Task: estimate the r2SCAN result for SnGe3Te4 (C2/m) (-3.6% uniaxial strain along [100]).
Answer: longest Ge bond length in the first coordination shell 3.096 Å and average strain perpendicular to the loading direction 1.091 %

Q: What does r2SCAN give for Na2GeO3 (sodium germanate) (Cmc2_1) (-3% equibiaxial strain in (001))?
A: The longest Ge bond length in the first coordination shell is 1.823 Å and the out-of-plane strain normal to (001) is 3.067 %.

Task: estimate the PBEsol result for GeSiN2O (P21) (-2.4% biaxial strain in the (001) plane).
Answer: longest Ge bond length in the first coordination shell 1.826 Å and out-of-plane strain normal to (001) 1.096 %

Task: estimate the r2SCAN+rVV10 result for Ge4SSe3 (Pm) (uniaxially strained by +1% along [100]).
Answer: longest Ge bond length in the first coordination shell 2.571 Å and average strain perpendicular to the loading direction -0.249 %

Q: What does PBEsol give for Ge3Pt4Si (Pm) (-0.5% equibiaxial strain in (100))?
A: The longest Ge bond length in the first coordination shell is 2.986 Å and the out-of-plane strain normal to (100) is 0.579 %.

Q: What does PBEsol give for GeN4Si2 (P2_1/m) (+3% equibiaxial strain in (001))?
A: The longest Ge bond length in the first coordination shell is 1.874 Å and the out-of-plane strain normal to (001) is -2.268 %.

Task: estimate the PBE result for GeSi (Pmma) (uniaxially strained by +2.4% along [001]).
Answer: longest Ge bond length in the first coordination shell 2.477 Å and average strain perpendicular to the loading direction -0.581 %

Q: What does PBEsol give for Ge3Si3N8 (Pm) (at 6 GPa)?
A: The longest Ge bond length in the first coordination shell is 1.842 Å and the relative volume variation is -2.667 %.

Task: estimate the r2SCAN+rVV10 result for Ge4SeSnTe4 (Cm) (-1% equibiaxial strain in (100)).
Answer: longest Ge bond length in the first coordination shell 3.134 Å and out-of-plane strain normal to (100) 0.847 %

Q: What does PBEsol give for CGe2Si3 (Cm) (-1% equibiaxial strain in (010))?
A: The longest Ge bond length in the first coordination shell is 2.470 Å and the out-of-plane strain normal to (010) is 0.864 %.

Task: estimate the PBE result for Ge5Si3Sn2 (Imm2).
Answer: longest Ge bond length in the first coordination shell 2.676 Å

Task: estimate the PBE result for GeRu2SiY2 (Pmn2_1) (uniaxially strained by +1% along [100]).
Answer: longest Ge bond length in the first coordination shell 2.588 Å and average strain perpendicular to the loading direction -0.395 %

Q: What does r2SCAN give for As2GeS2Te2 (Imm2) (3 GPa)?
A: The longest Ge bond length in the first coordination shell is 2.226 Å and the relative volume variation is -6.364 %.

Task: estimate the r2SCAN result for GeHfO8Ti2 (P2) (-1.2% equibiaxial strain in (001)).
Answer: longest Ge bond length in the first coordination shell 1.925 Å and out-of-plane strain normal to (001) 1.552 %

Q: What does PBEsol give for GeSiO4 (C2) (+1.5% biaxial strain in the (001) plane)?
A: The longest Ge bond length in the first coordination shell is 1.773 Å and the out-of-plane strain normal to (001) is -0.452 %.

Task: estimate the PBEsol result for Ge5SiTa10 (Fmm2) (+2.4% equibiaxial strain in (001)).
Answer: longest Ge bond length in the first coordination shell 3.056 Å and out-of-plane strain normal to (001) -1.736 %